Relaxed structures from a DFT study of these cases:
- C on O's site with added H near the interface of amorphous HfO2 on amorphous InGaZnO4
- C on O's site near the interface of amorphous HfO2 on amorphous InGaZnO4

They can include metastable forms and reference structures, such as a clean host or a free molecule. Learned potentials proposed many of the starting structures, and made any amorphous part.

A periodic cell (CGa20HHf40In20O159Zn20, charge +2, net moment 1 μB), relaxed in r2SCAN:
261
Lattice="11 0 0 0 11 0 0 0 26.3517" pbc="T T T"
O 7.842 1.049 0.065
O 6.011 8.417 0.142
In 1.702 9.341 0.23
O 4.357 5.712 0.428
O 5.161 0.106 0.463
Ga 0.863 4.353 0.734
O 3.402 8.276 0.671
In 9.496 2.187 0.861
O 10.375 5.618 0.87
Zn 5.201 2.041 0.993
O 0.197 7.972 1.146
Zn 6.935 7.51 1.624
O 7.62 9.784 1.556
O 7.158 5.451 1.688
In 4.826 9.57 1.809
In 1.873 1.069 1.882
In 9.682 9.542 1.871
O 0.732 10.308 1.873
O 0.755 2.863 2
O 1.816 5.368 2.047
Zn 7.243 0.611 2.057
O 3.64 2.192 2.217
Ga 8.987 5.531 2.191
In 3.619 6.595 2.176
O 6.603 2.444 2.332
O 8.745 7.452 2.338
Ga 0.646 6.804 2.52
O 9.233 3.704 2.601
O 9.227 0.926 2.664
O 5.3 7.748 2.827
O 3.207 10.482 2.817
Zn 6.161 4.22 2.861
Zn 2.95 3.805 2.963
O 2.003 7.833 3.184
O 5.831 10.877 3.389
O 4.521 4.899 3.514
Ga 1.66 9.64 3.567
Zn 4.223 0.975 3.703
O 10.44 5.951 3.664
Zn 8.178 2.468 3.764
In 0.091 3.872 3.779
O 10.267 9.281 3.949
O 1.236 0.619 4.1
In 9.05 7.585 4.538
In 10.2 0.369 4.566
O 7.588 5.952 4.612
O 1.968 3.947 4.669
In 5.707 7.046 4.761
Ga 6.815 10.309 4.801
O 6.855 3.197 5.019
O 7.19 8.574 5.021
O 3.619 6.661 5.091
O 8.185 0.554 5.227
O 10.164 2.64 5.165
O 3.758 1.803 5.42
O 2.122 9.452 5.435
In 3.615 4.638 5.702
Zn 5.542 2.079 5.939
Ga 7.248 4.728 5.939
In 2.03 0.621 6.074
Ga 2.937 7.96 6.119
O 5.934 0.044 6.278
O 5.566 5.386 6.433
O 9.846 7.523 6.516
O 10.971 10.748 6.502
O 4.698 8.359 6.788
Zn 0.326 8.81 6.753
Ga 10.643 3.064 6.888
Ga 7.854 0.913 7.027
O 0.109 4.758 7.433
O 8.387 4.797 7.395
O 1.753 7.455 7.409
Ga 4.82 10.082 7.359
O 1.026 1.935 7.548
O 6.595 2.199 7.626
Ga 9.764 6.059 7.577
O 3.145 10.761 7.747
O 9.258 2.119 7.763
Zn 5.459 6.818 7.777
O 3.209 4.335 7.884
O 8.521 10.589 8.119
Zn 1.725 5.687 8.184
In 10.484 0.429 8.47
O 7.201 7.127 8.589
Zn 2.223 2.78 8.75
O 0.566 9.516 8.822
In 7.874 3.355 8.939
O 5.795 10.416 8.906
Zn 5.612 1.364 9.115
In 7.795 8.987 9.106
Ga 2.339 9.955 9.233
O 10.257 6.653 9.344
O 4.551 6.29 9.433
O 4.099 2.429 9.542
Ga 4.364 4.386 9.581
O 3.683 8.828 9.835
O 6.253 4.392 10.014
O 2.094 5.727 10.134
Ga 10.948 8.286 10.082
O 10.049 0.964 10.442
O 7.008 1.803 10.38
O 2.089 0.194 10.51
In 6.439 6.533 10.549
Ga 5.149 9.748 10.522
O 1.56 2.844 10.609
O 9.03 3.89 10.58
Ga 3.157 7.182 10.601
O 9.327 9.009 10.607
Ga 9.662 5.618 10.777
O 6.58 8.663 10.875
O 1.453 8.137 11.153
In 8.29 0.545 11.396
In 3.241 1.709 11.366
O 3.74 4.177 11.544
Ga 1.742 4.45 11.47
Zn 0.515 0.396 11.568
O 8.252 6.405 11.617
Zn 6.804 3.307 11.738
O 10.996 5.064 11.912
O 4.553 6.987 11.986
C 5.005 10.889 12.073
H 5.552 0.779 12.418
In 9.86 3.156 12.437
In 8.787 8.522 12.653
O 10.97 9.86 12.676
Ga 4.469 5.317 12.797
O 8.02 2.145 12.885
Ga 1.03 8.356 13.029
O 4.639 10.025 13.028
O 0.065 1.634 13.124
O 6.169 4.571 13.062
O 8.03 10.499 13.118
O 2.857 1.071 13.313
O 10.456 7.359 13.35
O 1.63 4.012 13.39
Zn 5.566 8.282 13.399
O 2.024 6.756 13.488
Zn 7.798 5.809 13.611
O 7.283 7.663 13.738
O 9.456 4.577 13.952
Hf 0.305 5.633 14.099
Zn 10.595 10.908 14.166
Hf 1.694 2.292 14.389
Zn 3.231 10.423 14.383
O 4.208 5.513 14.614
Hf 7.651 0.984 14.73
O 1.889 8.967 14.701
O 5.872 2.314 15.071
O 4.671 8.257 15.146
Hf 2.985 7.137 15.279
Hf 5.632 4.274 15.36
O 9.257 0.048 15.493
O 7.309 5.257 15.529
O 0.95 0.391 15.595
O 8.69 2.458 15.762
O 3.147 2.744 15.778
O 0.387 2.94 15.771
O 1.69 5.568 15.85
O 10.249 6.063 15.829
O 6.358 10.905 15.822
Hf 9.102 4.416 16.156
O 3.795 10.677 16.194
Hf 4.705 1.381 16.543
Hf 10.306 1.397 16.726
Hf 5.655 9.178 16.723
Hf 1.126 9.701 16.813
O 7.343 8.154 16.962
O 2.239 7.866 17.078
O 10.658 8.256 17.155
O 5.391 4.346 17.3
Hf 1.851 3.471 17.365
Hf 0.537 6.414 17.428
O 10.809 4.31 17.597
O 4.892 7.46 17.79
O 10.47 10.649 17.849
O 8.217 4.769 17.91
O 5.893 1.548 18.094
Hf 6.635 6.228 18.136
Hf 8.914 8.819 18.151
O 1.02 1.907 18.265
O 3.47 2.383 18.264
O 2.226 10.261 18.307
O 9.31 2.03 18.358
O 2.051 5.209 18.533
O 5.1 9.932 18.596
O 7.924 10.487 18.64
Hf 3.481 8.537 19.023
Hf 5.208 3.306 19.177
O 8.021 7.262 19.206
Hf 9.751 3.869 19.299
O 10.524 6.134 19.282
Hf 2.525 0.883 19.623
Hf 9.563 0.474 19.682
O 5.729 5.409 19.673
O 1.6 7.819 19.681
Hf 6.255 0.272 19.81
O 9.911 8.944 19.977
O 6.806 2.604 20.208
O 4.514 1.312 20.36
Hf 1.326 5.809 20.367
O 8.544 4.86 20.505
O 0.457 0.245 20.551
O 0.4 4.034 20.636
O 2.935 9.999 20.596
O 4.207 7.659 20.66
O 9.616 2.286 20.801
O 4.125 3.876 20.788
Hf 9.203 6.753 20.89
O 8.041 0.236 21.004
Hf 0.722 9.183 21.039
O 2.22 2.038 21.305
O 5.94 9.942 21.48
Hf 4.622 5.768 21.594
O 0.106 7.035 21.735
Hf 7.542 3.593 21.785
Hf 0.339 2.27 21.865
O 7.877 7.854 21.89
O 2.498 5.963 21.971
Hf 4.086 2.369 22.304
O 6.459 5.24 22.27
Hf 4.118 9.261 22.256
Hf 7.843 9.806 22.437
O 2.022 8.721 22.581
O 10.053 9.59 22.554
O 3.979 0.261 22.832
O 8.895 5.594 22.848
O 6.119 2.463 22.885
O 5.034 7.413 23.091
O 4.099 4.322 23.2
O 8.674 2.895 23.323
O 0.577 0.84 23.434
Hf 1.493 6.988 23.445
O 0.375 3.43 23.504
Hf 7.219 6.725 23.562
O 8.486 0.102 24.044
O 7.207 8.756 24.147
O 3.224 2.153 24.283
Hf 9.652 4.44 24.377
Hf 10.377 10.437 24.375
O 3.914 9.295 24.508
O 6.093 0.304 24.551
Hf 7.25 2.014 24.6
O 0.059 6.046 24.578
O 2.915 6.368 24.702
Hf 4.095 0.27 24.86
O 5.861 5.854 24.881
O 0.587 8.646 24.889
Hf 1.171 2.092 24.985
Hf 3.966 4.361 25.165
O 8.477 6.347 25.255
Hf 4.548 7.442 25.301
O 5.534 3.067 25.714
O 8.214 3.607 25.674
Hf 7.246 10.031 25.801
O 10.77 0.825 25.914
O 10.733 3.362 25.924
Hf 10.14 7.287 25.869
O 9.28 9.254 25.921
O 2.237 3.707 26.016
O 2.354 0.411 26.114
Zn 6.815 4.847 26.243

A periodic cell (CGa20HHf40In20O159Zn20, charge +3), relaxed in r2SCAN:
261
Lattice="11 0 0 0 11 0 0 0 26.3517" pbc="T T T"
O 7.854 1.074 0.088
O 6.032 8.441 0.096
In 1.692 9.348 0.234
O 4.399 5.703 0.441
O 5.178 0.108 0.485
O 3.417 8.305 0.648
Ga 0.856 4.366 0.693
Zn 5.189 2.034 0.948
In 9.539 2.17 0.87
O 10.371 5.631 0.887
O 0.184 7.985 1.133
O 7.628 9.796 1.548
O 7.193 5.498 1.585
Zn 6.964 7.551 1.561
In 4.821 9.592 1.827
In 1.868 1.071 1.895
In 9.683 9.528 1.867
O 0.717 10.322 1.878
O 0.71 2.855 1.966
O 1.823 5.392 1.975
Zn 7.216 0.611 2.078
In 3.591 6.654 2.123
O 3.633 2.196 2.191
Ga 8.98 5.548 2.221
O 6.487 2.453 2.417
O 8.744 7.472 2.351
Zn 6.039 4.298 2.525
Ga 0.63 6.793 2.492
O 9.194 3.715 2.608
O 9.15 0.984 2.731
Zn 2.917 3.838 2.83
O 5.322 7.755 2.754
O 3.2 10.498 2.842
O 1.98 7.846 3.146
O 4.517 4.938 3.443
O 5.851 10.867 3.478
Ga 1.632 9.647 3.572
Zn 4.254 1.012 3.692
Zn 8.067 2.53 3.722
O 10.445 5.949 3.662
In 0.055 3.843 3.772
O 10.266 9.3 3.951
O 1.196 0.626 4.114
O 1.965 3.962 4.54
O 7.637 5.883 4.485
In 9.05 7.6 4.524
In 10.147 0.393 4.584
In 5.741 6.997 4.644
Ga 6.782 10.276 4.924
O 3.656 6.769 5.03
O 7.156 8.521 5.064
O 10.209 2.618 5.212
O 7.003 2.997 5.287
O 8.197 0.408 5.4
O 3.765 1.78 5.428
O 2.072 9.452 5.443
In 3.611 4.714 5.514
Ga 7.261 4.708 5.836
In 2.005 0.656 6.068
Zn 5.494 2.072 6.057
Ga 2.97 8.002 6.137
O 5.6 5.418 6.3
O 5.947 0.03 6.468
O 9.822 7.574 6.5
O 10.927 10.741 6.521
Zn 0.346 8.817 6.681
Ga 10.628 3.055 6.935
O 4.673 8.397 6.895
Ga 7.757 0.946 7.12
O 10.962 4.782 7.44
O 8.29 4.915 7.364
O 1.726 7.483 7.386
O 3.088 4.466 7.521
Ga 4.777 10.087 7.528
O 0.981 1.924 7.642
Ga 9.672 6.143 7.584
Zn 5.544 6.815 7.678
O 3.075 10.773 7.723
O 9.18 2.168 7.798
O 6.512 2.189 7.891
Zn 1.606 5.66 7.944
In 10.396 0.386 8.437
O 8.336 10.727 8.409
O 7.206 7.137 8.635
In 7.867 3.537 8.877
O 0.547 9.556 8.904
Zn 5.3 1.45 9.169
Zn 1.943 2.151 9.247
Ga 3.892 4.496 9.19
In 7.671 9.009 9.23
Ga 2.321 9.981 9.238
O 5.447 10.492 9.227
O 4.596 6.204 9.296
O 10.194 6.69 9.345
O 3.891 2.674 9.569
O 3.527 8.703 9.825
O 2.296 5.366 10.052
Ga 10.892 8.314 10.106
O 6.35 4.257 10.176
O 2.338 0.404 10.379
O 10.252 0.983 10.409
Ga 3.071 7.03 10.547
O 9.066 3.852 10.601
In 6.358 6.427 10.552
O 9.274 9.058 10.662
Ga 9.63 5.626 10.771
Ga 4.901 9.515 10.779
O 6.478 8.589 10.929
O 6.345 1.112 10.992
O 1.436 2.724 11.027
O 1.37 7.858 11.114
In 8.657 0.489 11.486
O 8.206 6.386 11.625
Zn 0.813 0.561 11.667
In 3.448 1.964 11.689
Ga 1.686 4.427 11.684
C 5.514 1.153 11.93
Zn 7.064 3.609 11.864
O 10.995 5.211 11.91
O 4.487 6.852 11.868
O 3.486 4.067 12.148
In 9.984 3.228 12.539
O 0.182 9.882 12.538
O 4.541 9.893 12.533
In 8.663 8.397 12.615
O 8.029 2.171 12.746
H 5.843 0.77 12.906
Ga 4.454 5.36 12.941
Ga 1.042 8.287 12.987
O 7.962 10.442 13.047
O 10.768 1.464 13.2
O 6.186 4.668 13.21
O 2.566 0.951 13.282
O 10.399 7.454 13.44
Zn 5.596 8.502 13.391
O 2.013 6.648 13.461
O 1.105 3.854 13.588
O 7.197 7.669 13.815
Zn 7.774 5.859 13.867
O 9.367 4.611 14.016
Zn 3.322 10.301 14.129
Zn 10.394 10.65 14.07
Hf 0.222 5.699 14.203
Hf 1.441 2.079 14.527
Hf 7.453 0.936 14.644
O 1.905 8.895 14.638
O 4.258 5.555 14.77
O 5.675 2.27 15.016
O 4.665 8.361 15.115
Hf 3.007 7.154 15.272
Hf 5.664 4.241 15.416
O 9.005 10.864 15.394
O 0.697 0.31 15.527
O 8.436 2.352 15.702
O 6.13 10.84 15.69
O 2.893 2.648 15.817
O 7.328 5.233 15.756
O 1.633 5.671 15.833
O 0.082 2.786 15.921
O 10.173 6.011 15.947
O 3.394 10.765 16.022
Hf 9.192 4.249 16.25
Hf 4.548 1.298 16.516
Hf 10.007 1.162 16.607
Hf 5.817 9.026 16.72
Hf 1.309 9.736 16.748
O 7.514 8.095 16.888
O 2.404 7.892 17.094
O 10.811 8.266 17.113
O 5.337 4.205 17.317
Hf 1.786 3.37 17.498
Hf 0.596 6.418 17.478
O 10.891 4.332 17.653
O 5.054 7.366 17.744
O 10.519 10.607 17.824
O 5.861 1.445 18.02
O 8.302 4.596 17.99
Hf 6.763 6.096 18.117
Hf 9.037 8.766 18.125
O 3.474 2.267 18.241
O 9.336 1.994 18.3
O 2.281 10.28 18.328
O 2.117 5.157 18.55
O 5.141 9.873 18.487
O 7.995 10.431 18.549
O 1.033 1.989 18.648
Hf 3.559 8.491 18.993
Hf 5.221 3.197 19.157
O 8.114 7.184 19.16
Hf 9.851 3.788 19.336
O 10.587 6.114 19.319
O 1.659 7.77 19.638
Hf 6.324 0.24 19.74
Hf 9.675 0.423 19.654
Hf 2.571 0.846 19.682
O 5.845 5.278 19.651
O 9.977 8.923 19.962
O 6.852 2.487 20.149
O 4.565 1.272 20.351
Hf 1.395 5.772 20.389
O 0.527 0.16 20.602
O 8.648 4.785 20.556
O 4.282 7.571 20.599
O 3.014 9.913 20.581
O 0.45 4.033 20.726
O 9.709 2.201 20.76
O 4.165 3.831 20.779
O 8.111 0.177 20.921
Hf 9.259 6.711 20.907
Hf 0.798 9.116 21.02
O 2.279 1.993 21.375
O 5.981 9.929 21.42
Hf 4.678 5.718 21.573
Hf 7.523 3.536 21.72
O 0.174 7.032 21.735
O 7.888 7.846 21.83
Hf 0.394 2.229 21.876
O 2.562 5.951 21.989
Hf 4.183 9.238 22.236
Hf 4.125 2.341 22.32
O 6.519 5.214 22.259
Hf 7.895 9.789 22.393
O 2.08 8.699 22.582
O 10.056 9.563 22.564
O 4.029 0.231 22.827
O 6.158 2.421 22.87
O 8.973 5.692 22.86
O 5.077 7.404 23.058
O 8.709 2.91 23.233
O 4.153 4.293 23.201
O 0.609 0.818 23.456
O 0.418 3.403 23.509
Hf 7.25 6.745 23.528
Hf 1.539 6.979 23.454
O 8.505 0.134 24.027
O 7.248 8.773 24.11
O 3.255 2.123 24.29
Hf 9.709 4.418 24.307
Hf 10.391 10.426 24.366
O 3.954 9.275 24.484
O 6.109 0.315 24.577
Hf 7.305 2.001 24.569
O 0.101 6.027 24.593
O 2.955 6.352 24.711
O 5.875 5.865 24.845
Hf 4.114 0.245 24.855
O 0.606 8.638 24.879
Hf 1.204 2.075 25.002
Hf 4.007 4.359 25.169
O 8.472 6.365 25.26
Hf 4.581 7.447 25.279
O 8.262 3.598 25.592
O 5.574 3.076 25.709
Hf 7.271 10.039 25.788
O 10.788 0.818 25.929
O 10.745 3.364 25.903
Hf 10.151 7.277 25.85
O 9.293 9.258 25.909
O 2.266 3.697 26.02
O 2.374 0.396 26.12
Zn 6.946 4.909 26.122

A periodic cell (CGa20HHf40In20O159Zn20, charge +4, net moment 1 μB), relaxed in r2SCAN:
261
Lattice="11 0 0 0 11 0 0 0 26.3517" pbc="T T T"
O 7.789 1.03 0.07
O 5.972 8.395 0.147
In 1.692 9.354 0.227
O 5.145 0.081 0.455
O 4.303 5.711 0.473
Ga 0.885 4.397 0.719
O 3.363 8.248 0.744
In 9.424 2.211 0.833
O 10.389 5.665 0.917
Zn 5.214 2.018 0.989
O 0.172 8.031 1.123
O 7.591 9.774 1.573
O 7.165 5.506 1.693
Zn 6.962 7.595 1.661
In 4.794 9.591 1.837
In 1.883 1.089 1.893
O 1.883 5.482 1.949
In 9.677 9.605 1.864
O 0.723 10.359 1.855
Zn 7.23 0.608 2.082
O 0.894 2.972 2.052
O 3.671 2.169 2.215
O 6.627 2.475 2.316
Ga 8.985 5.565 2.259
O 8.775 7.496 2.363
In 3.577 6.685 2.475
Ga 0.606 6.817 2.453
O 9.241 3.716 2.598
O 9.212 0.946 2.66
Zn 6.106 4.25 2.742
Zn 2.874 3.785 2.886
O 5.33 7.797 2.872
O 3.182 10.483 2.862
O 1.889 7.868 3.248
O 5.829 10.918 3.424
O 4.478 4.84 3.455
Ga 1.568 9.686 3.586
Zn 4.202 0.994 3.74
O 10.446 5.965 3.662
Zn 8.142 2.518 3.751
In 0.079 3.894 3.804
O 10.322 9.359 3.941
O 1.233 0.673 4.118
In 9.11 7.653 4.545
In 10.197 0.438 4.588
O 1.967 4.017 4.642
O 7.623 6.017 4.576
In 5.779 7.163 4.83
O 3.642 6.685 4.933
Ga 6.809 10.37 4.851
O 6.892 3.193 5.103
O 7.264 8.652 5.053
O 10.176 2.671 5.2
O 8.184 0.6 5.271
O 2.112 9.49 5.445
O 3.775 1.872 5.457
In 3.668 4.625 5.609
Ga 7.272 4.793 5.888
Zn 5.584 2.064 5.975
Ga 2.91 7.94 6.004
In 2.051 0.639 6.095
O 5.885 0.047 6.33
O 5.576 5.451 6.377
O 9.92 7.588 6.498
O 10.978 10.794 6.526
O 4.693 8.318 6.675
Zn 0.386 8.876 6.769
Ga 10.686 3.117 6.909
Ga 7.961 0.957 7.074
O 8.414 4.911 7.336
O 1.792 7.48 7.368
Ga 4.798 9.989 7.372
O 0.13 4.81 7.457
O 1.054 1.965 7.564
Ga 9.814 6.139 7.566
O 6.662 2.156 7.742
O 9.295 2.189 7.795
O 3.238 4.342 7.823
Zn 5.45 6.839 7.775
O 3.162 10.755 7.792
Zn 1.779 5.711 8.138
O 8.564 10.625 8.184
In 10.517 0.488 8.493
O 7.139 7.255 8.619
Zn 2.305 2.762 8.73
Zn 5.481 1.18 8.881
In 7.883 3.521 8.868
O 0.64 9.649 8.941
O 5.719 10.271 8.957
In 7.631 9.136 9.205
O 4.189 2.425 9.421
Ga 4.443 4.396 9.408
O 4.473 6.322 9.384
O 10.199 6.757 9.356
Ga 2.435 10.019 9.37
O 6.268 4.455 9.781
O 3.726 8.863 10.039
O 1.989 5.774 10.107
Ga 10.902 8.372 10.1
O 9.169 3.864 10.42
O 10.204 1.085 10.492
In 6.371 6.533 10.504
O 6.963 0.989 10.645
O 1.63 2.771 10.607
Ga 3.112 7.178 10.597
O 2.546 0.233 10.711
Ga 9.661 5.615 10.73
O 9.259 9.065 10.706
Ga 5.106 9.839 10.911
O 6.557 8.667 11.042
O 1.395 8.177 11.158
C 5.915 0.814 11.299
In 3.565 1.943 11.413
O 3.745 4.166 11.357
Ga 1.695 4.448 11.376
Zn 0.894 0.849 11.478
O 8.183 6.29 11.578
In 9.071 0.005 11.767
O 10.962 5.036 11.911
O 4.49 6.838 11.966
In 9.735 3.099 12.334
O 0.058 10.154 12.546
In 8.442 8.213 12.699
Zn 6.219 2.387 12.767
Ga 4.379 5.17 12.762
O 8.155 1.824 12.946
O 4.685 9.756 12.896
Ga 0.909 8.47 12.979
O 0.238 1.832 13.132
O 5.973 4.259 13.136
H 5.442 10.263 13.235
O 3.111 1.175 13.339
O 1.835 4.154 13.295
O 10.346 7.45 13.295
O 7.942 10.23 13.281
Zn 7.615 5.452 13.544
O 1.866 6.832 13.467
Zn 5.345 7.932 13.468
O 7.038 7.263 13.787
O 9.386 4.503 13.887
Hf 0.204 5.675 14.023
Zn 10.979 0.041 14.193
Hf 1.908 2.47 14.306
Zn 3.244 10.406 14.307
O 4.153 5.56 14.563
O 1.821 9.041 14.632
Hf 7.856 0.794 14.844
O 5.98 2.219 14.99
Hf 2.854 7.136 15.228
O 4.574 8.197 15.224
Hf 5.38 4.171 15.407
O 9.54 0.004 15.472
O 7.152 5.039 15.51
O 1.139 0.396 15.702
O 3.44 2.919 15.713
O 8.851 2.395 15.777
O 0.681 2.886 15.785
O 1.6 5.551 15.774
O 10.142 6.018 15.766
O 6.484 10.817 15.908
Hf 8.965 4.391 16.134
O 3.924 10.637 16.099
Hf 4.826 1.3 16.522
Hf 10.474 1.447 16.784
Hf 5.61 9.106 16.75
Hf 1.064 9.664 16.839
O 2.132 7.817 17.034
O 7.295 8.054 16.989
O 10.571 8.2 17.165
Hf 1.936 3.465 17.372
O 5.339 4.357 17.368
Hf 0.441 6.348 17.37
O 10.741 4.219 17.522
O 8.166 4.75 17.925
O 4.849 7.438 17.866
O 10.519 10.653 17.885
O 5.958 1.521 18.098
O 3.506 2.29 18.187
Hf 6.579 6.185 18.167
Hf 8.859 8.736 18.189
O 1.054 1.936 18.313
O 2.265 10.222 18.267
O 9.323 1.985 18.366
O 2.001 5.194 18.49
O 5.081 9.923 18.596
O 7.919 10.432 18.647
Hf 3.455 8.514 19.062
Hf 5.208 3.26 19.187
Hf 9.74 3.835 19.291
O 10.493 6.08 19.261
O 7.968 7.217 19.256
Hf 2.537 0.839 19.599
Hf 9.551 0.442 19.676
O 5.721 5.376 19.742
O 1.586 7.807 19.702
Hf 6.258 0.228 19.813
O 9.883 8.868 20.001
O 6.803 2.593 20.224
O 4.514 1.294 20.341
Hf 1.294 5.79 20.352
O 8.547 4.826 20.53
O 0.444 0.199 20.553
O 0.394 4.005 20.627
O 2.935 9.981 20.603
O 4.196 7.649 20.71
O 9.621 2.244 20.799
O 4.074 3.849 20.756
Hf 9.174 6.725 20.91
O 8.024 0.204 21.003
Hf 0.683 9.155 21.059
O 2.211 1.99 21.279
O 5.918 9.916 21.494
Hf 4.589 5.735 21.587
O 0.08 6.989 21.738
Hf 0.334 2.231 21.85
Hf 7.505 3.597 21.8
O 7.848 7.819 21.937
O 2.468 5.94 21.965
Hf 4.061 2.33 22.269
O 6.405 5.226 22.349
Hf 4.092 9.245 22.27
Hf 7.823 9.796 22.451
O 2 8.687 22.587
O 10.028 9.571 22.565
O 3.949 0.243 22.834
O 6.082 2.438 22.878
O 8.844 5.586 22.889
O 4.06 4.293 23.156
O 5.021 7.392 23.165
O 8.64 2.876 23.312
O 0.57 0.829 23.446
Hf 1.462 6.957 23.445
O 0.345 3.411 23.501
Hf 7.165 6.739 23.583
O 8.461 0.1 24.038
O 7.184 8.751 24.162
O 3.21 2.165 24.266
Hf 9.664 4.396 24.341
Hf 10.353 10.437 24.381
O 6.066 0.266 24.532
O 3.842 9.301 24.546
Hf 7.213 1.979 24.585
O 0.003 6.047 24.582
O 2.874 6.342 24.734
Hf 4.074 0.287 24.862
O 0.556 8.646 24.892
Hf 1.149 2.09 25.001
O 5.722 5.789 25.028
Hf 3.981 4.27 25.092
O 8.392 6.356 25.308
Hf 4.455 7.476 25.334
O 5.508 2.983 25.673
O 8.227 3.565 25.671
Hf 7.204 10.018 25.813
O 10.722 0.85 25.913
Hf 10.102 7.302 25.878
O 9.245 9.265 25.926
O 10.739 3.386 25.959
O 2.246 3.712 26.002
O 2.33 0.436 26.11
Zn 7.018 4.952 26.216
